First-principles data

Within PBEsol + Kubo-Greenwood, W36Si24C40 (amorphous) (static configuration from a melt quench) (remark: the same calculation in r2SCAN missed its lab check on glasses; glasses richer in Si come out far too low; some light atoms bonded to each other; a learned potential made the glass) is found to have a residual resistivity ρ0 of 247 uOhm cm. Ti randomly substituted for Al in aluminium (Al) [Fm-3m] (concentration of 2.9 per 100 host sites, no thermal vibrations, isotropic average) was studied in PBEsol + Kubo-Greenwood, where its residual resistivity ρ0 equals 14.1 uOhm cm and its residual electrical resistivity normalized by defect concentration equals 4.9 μΩ cm per % of sites. Within LDA + Kubo-Greenwood on PBEsol geometries, amorphous Al2La (melt-quenched, atoms at rest) (remark: the same calculation in r2SCAN missed its lab check on glasses; a learned potential made the glass) is found to have a residual resistivity ρ0 of 160 uOhm cm. Rh65Ti35 (amorphous) (static configuration from a melt quench) was studied in LDA + Kubo-Greenwood on PBEsol geometries (remark: the same calculation in r2SCAN missed its lab check on glasses; one sample is partly crystalline; a learned potential made the glass), where its residual resistivity ρ0 equals 163 uOhm cm. Randomly placed I atoms on Cu sites in Cu [Fm-3m] (2.9 per 100 lattice sites, atoms at rest, averaged over directions) was studied in PBEsol + Kubo-Greenwood, where its residual resistivity ρ0 equals 21.6 uOhm cm and its residual electrical resistivity normalized by defect concentration equals 7.5 μΩ cm per % of sites. Within LDA + Kubo-Greenwood on PBEsol geometries, Ir randomly substituted for Cu in copper dialuminide (CuAl2) [I4/mcm] (11.9 defects per 100 lattice sites, i.e. 36% of the Cu sublattice, static lattice, directionally averaged) is found to have a residual resistivity ρ0 of 30.9 uOhm cm and a residual electrical resistivity normalized by defect concentration of 2.6 μΩ cm per % of sites. Within r2SCAN + Kubo-Greenwood on PBEsol geometries, I randomly substituted for Ir in iridium (Ir) [Fm-3m] (concentration of 2.9 per 100 host sites, no thermal vibrations, isotropic average) is found to have a residual resistivity ρ0 of 15.8 uOhm cm and a residual electrical resistivity normalized by defect concentration of 5.5 μΩ cm per % of sites. Randomly distributed N interstitials in cobalt metal (Co) [P6_3/mmc] (defect-to-lattice-site ratio 12.0:100, initial spin moments aligned parallel, no thermal displacements, directional average, majority and minority spin channels as parallel resistors) was studied in PBEsol + Kubo-Greenwood (remark: not checked against measurements; spin mixing could raise it; functionals differ widely on it), where its residual resistivity ρ0 equals 76.4 uOhm cm and its residual electrical resistivity normalized by defect concentration equals 6.4 μΩ cm per % of sites. Within LDA + Kubo-Greenwood on PBEsol geometries, random vacancies on the Si sublattice of vanadium disilicide (VSi2) [P6_222] (12.2 defects per 100 total sites or 18% of Si sites, initial moments parallel, no phonons, isotropic average, spin-up and spin-down conductivities summed) (remark: spin mixing could raise it; the host has few or slow carriers, so it may be off severalfold; the lattice partly rebuilt itself on relaxing; a cell changed shape, which a film might not allow) is found to have a residual resistivity ρ0 of 204 uOhm cm and a residual electrical resistivity normalized by defect concentration of 17 μΩ cm per % of sites. Within PBEsol + Kubo-Greenwood, Nb randomly substituted for Ni in nickel monosilicide (NiSi) [Pnma] (3.1 defects per 100 lattice sites, i.e. 6% of the Ni sublattice, static lattice, directionally averaged) is found to have a residual resistivity ρ0 of 94.9 uOhm cm and a residual electrical resistivity normalized by defect concentration of 30 μΩ cm per % of sites. Mg randomly substituted for Al in nickel monoaluminide (NiAl) [Pm-3m] (6.1 defects per 100 lattice sites, i.e. 12% of the Al sublattice, static lattice, directionally averaged) was studied in LDA + Kubo-Greenwood on PBEsol geometries, where its residual resistivity ρ0 equals 3.9 uOhm cm and its residual electrical resistivity normalized by defect concentration equals 0.64 μΩ cm per % of sites. Within LDA + Kubo-Greenwood on PBEsol geometries, Cl randomly substituted for W in wolfram (W) [Im-3m] (concentration of 6.0 per 100 host sites, no thermal vibrations, isotropic average) (remark: spin-orbit coupling, which is left out, would probably raise it; many defects may have changed form on relaxing) is found to have a residual resistivity ρ0 of 63.9 uOhm cm and a residual electrical resistivity normalized by defect concentration of 11 μΩ cm per % of sites. Ru24Mo36N40 (amorphous) (static configuration from a melt quench) was studied in LDA + Kubo-Greenwood on PBEsol geometries (remark: the same calculation in r2SCAN missed its lab check on glasses; a learned potential made the glass), where its residual resistivity ρ0 equals 190 uOhm cm. W36Si54C10 (amorphous) (static configuration from a melt quench) was studied in PBEsol + Kubo-Greenwood (remark: the same calculation in r2SCAN missed its lab check on glasses; glasses richer in Si come out far too low; a learned potential made the glass), where its residual resistivity ρ0 equals 241 uOhm cm. Br randomly substituted for Rh in elemental rhodium (Rh) [Fm-3m] (concentration of 2.9 per 100 host sites, no thermal vibrations, isotropic average) was studied in r2SCAN + Kubo-Greenwood on PBEsol geometries, where its residual resistivity ρ0 equals 11.9 uOhm cm and its residual electrical resistivity normalized by defect concentration equals 4.1 μΩ cm per % of sites. Randomly distributed C interstitials in cobalt disilicide (CoSi2) [Fm-3m] (12.1 per 100 lattice sites, begun on the site that a DFT search chose, begun with parallel moments, atoms at rest, averaged over directions, two spin channels in parallel) was studied in PBEsol + Kubo-Greenwood (remark: not checked against measurements; the interstitials may not be on their most stable site; another site could change it twofold or more; many defects may have changed form on relaxing; some light atoms bonded to each other; not fully relaxed), where its residual resistivity ρ0 equals 142 uOhm cm and its residual electrical resistivity normalized by defect concentration equals 12 μΩ cm per % of sites. Randomly placed Si atoms on Lu sites in LuSi [Cmcm] (6.2 per 100 lattice sites, or 12% of the Lu sites, atoms at rest, averaged over directions) was studied in r2SCAN + Kubo-Greenwood on PBEsol geometries (remark: many defects may have changed form on relaxing), where its residual resistivity ρ0 equals 125 uOhm cm and its residual electrical resistivity normalized by defect concentration equals 20 μΩ cm per % of sites. Within r2SCAN + Kubo-Greenwood on PBEsol geometries, disorder due to antisite defects in ruthenium monoaluminide (RuAl) [Pm-3m] (order parameter η = 0.75 (η = 1 ordered, η = 0 random), parallel initial spins, ions fixed, isotropic average, Mott two-current model (channel conductivities added)) (remark: not checked against measurements; spin mixing could raise it; some moments ended antiparallel, which may not be the lowest order; this functional tends to overestimate metals' moments) is found to have a residual resistivity ρ0 of 173 uOhm cm. Ru30Ta45N25 (amorphous) (static configuration from a melt quench) was studied in LDA + Kubo-Greenwood on PBEsol geometries (remark: the same calculation in r2SCAN missed its lab check on glasses; a learned potential made the glass), where its residual resistivity ρ0 equals 186 uOhm cm. Within PBEsol + Kubo-Greenwood, Ir randomly substituted for Ti in titanium disilicide (TiSi2) [Fddd] (11.9 defects per 100 lattice sites, i.e. 36% of the Ti sublattice, static lattice, directionally averaged) (remark: a cell changed shape, which a film might not allow) is found to have a residual resistivity ρ0 of 275 uOhm cm and a residual electrical resistivity normalized by defect concentration of 23 μΩ cm per % of sites. N randomly substituted for Rh in rhodium monosilicide (RhSi) [Pnma] (6.0 defects per 100 lattice sites, i.e. 12% of the Rh sublattice, static lattice, directionally averaged) was studied in LDA + Kubo-Greenwood on PBEsol geometries (remark: the true value may be far higher, owing to localization; the host has few or slow carriers, so it may be off severalfold; many defects may have changed form on relaxing), where its residual resistivity ρ0 equals 287 uOhm cm and its residual electrical resistivity normalized by defect concentration equals 48 μΩ cm per % of sites. Within PBEsol + Kubo-Greenwood, Ru60Ta15C25 (amorphous) (static configuration from a melt quench) (remark: the same calculation in r2SCAN missed its lab check on glasses; some light atoms bonded to each other; a learned potential made the glass) is found to have a residual resistivity ρ0 of 138 uOhm cm. Within PBEsol + Kubo-Greenwood, Ru60Al15N25 (amorphous) (static configuration from a melt quench) (remark: the same calculation in r2SCAN missed its lab check on glasses; its elements have begun to separate, so it may depend on the cell's size; a learned potential made the glass) is found to have a residual resistivity ρ0 of 163 uOhm cm. Within LDA + Kubo-Greenwood on PBEsol geometries, Sb randomly substituted for Al in scandium trialuminide (Al3Sc) [Pm-3m] (12.0 defects per 100 lattice sites, i.e. 16% of the Al sublattice, static lattice, directionally averaged) is found to have a residual resistivity ρ0 of 36.5 uOhm cm and a residual electrical resistivity normalized by defect concentration of 3.0 μΩ cm per % of sites. Within r2SCAN + Kubo-Greenwood on PBEsol geometries, randomly distributed N interstitials in titanium trialuminide (Al3Ti) [I4/mmm] (6.2 point defects per 100 sites of the D0₂₂ lattice, atomic motion neglected, mean over crystal directions) (remark: not checked against measurements) is found to have a residual resistivity ρ0 of 106 uOhm cm and a residual electrical resistivity normalized by defect concentration of 17 μΩ cm per % of sites. Randomly placed Si vacancies in Ni2Si [Pnma] (12.0 per 100 lattice sites, or 36% of the Si sites, begun with parallel moments, atoms at rest, averaged over directions, two spin channels in parallel) was studied in LDA + Kubo-Greenwood on PBEsol geometries (remark: spin mixing could raise it; the lattice partly rebuilt itself on relaxing; not fully relaxed), where its residual resistivity ρ0 equals 101 uOhm cm and its residual electrical resistivity normalized by defect concentration equals 8.4 μΩ cm per % of sites. Within PBEsol + Kubo-Greenwood, Ru54Si36N10 (amorphous) (static configuration from a melt quench) (remark: the same calculation in r2SCAN missed its lab check on glasses; quenched so fast that a real film may be bonded otherwise; a learned potential made the glass) is found to have a residual resistivity ρ0 of 237 uOhm cm. Within PBEsol + Kubo-Greenwood, Cu randomly substituted for Ta in elemental tantalum (Ta) [Im-3m] (concentration of 6.0 per 100 host sites, no thermal vibrations, isotropic average) is found to have a residual resistivity ρ0 of 26.9 uOhm cm and a residual electrical resistivity normalized by defect concentration of 4.5 μΩ cm per % of sites. Within LDA + Kubo-Greenwood on PBEsol geometries, random vacancies on the Al sublattice of Al3 Zr4 [P6/mmm] (6.2 defects per 100 lattice sites, i.e. 14% of the Al sublattice, static lattice, directionally averaged) is found to have a residual resistivity ρ0 of 60.9 uOhm cm and a residual electrical resistivity normalized by defect concentration of 9.8 μΩ cm per % of sites. Within r2SCAN + Kubo-Greenwood on PBEsol geometries, Al randomly substituted for Si in nickel disilicide (NiSi2) [Fm-3m] (12.1 defects per 100 lattice sites, i.e. 18% of the Si sublattice, static lattice, directionally averaged) (remark: over 15% unsure, as the sampled cells differ; the extrapolation to zero broadening is over 20% unsure; the cells have too few levels near the Fermi level for a sure extrapolation; may be somewhat high, as the method gives the perfect crystal a resistivity too; functionals differ widely on it) is found to have a residual resistivity ρ0 of 7.4 uOhm cm and a residual electrical resistivity normalized by defect concentration of 0.61 μΩ cm per % of sites.